| Compound | Symmetry | Case | Functional | Result |
|---|---|---|---|---|
| TlCrO$_{4}$Cl | P4/n | - | r²SCAN+U | incompressibility 35 GPa |
| CsBa$_{4}$Ag$_{4}$ | Pmmn | - | r²SCAN+rVV10 | mean specific surface energy of the Wulff polyhedron 0.23 J m⁻²; relative area of the most exposed facet family in the Wulff construction 63 %; flatness of the equilibrium crystal shape 3.46; degree of elongation of the equilibrium particle shape 1.02; E$_{form}$ (5 nm NP) -0.085 eV atom⁻¹ |
| AgSc$_{31}$Se$_{32}$S$_{16}$ | C2/m | (001) face | DFT-r2SCAN | surface energy 0.6 J m⁻² |
| CoTi$_{7}$N$_{8}$ | Fm-3m | - | DFT-r2SCAN | incompressibility 287 GPa |
| Sc$_{4}$NiAu$_{3}$Pb$_{4}$ | I-42m | - | DFT-r2SCAN | incompressibility 90 GPa |
| Ca$_{3}$TeO$_{6}$ | P-31c | - | DFT-r2SCAN | average volume per atom 14 Å³/atom |
| Y$_{4}$Ge$_{2}$N | I4/mmm | (001) face | DFT-r2SCAN | ΔE$_{ads}$ of undissociated N$_{2}$ at the r²SCAN level -0.48 eV |
| RbAg$_{2}$VO$_{4}$ | I-42m | - | r²SCAN+rVV10 | energy separation to the next conduction band at the CBM 1.20 eV; minimum VB1–VB2 splitting over states near the VBM 0.62 eV; hole effective mass in the lightest direction 0.81 m₀; maximum eigenvalue of the hole effective-mass tensor 1.84 m₀; absolute VBM offset between spin channels 0.00 eV; separation ΔE between the top valence band and the next lower band at the hole band edge 0.90 eV |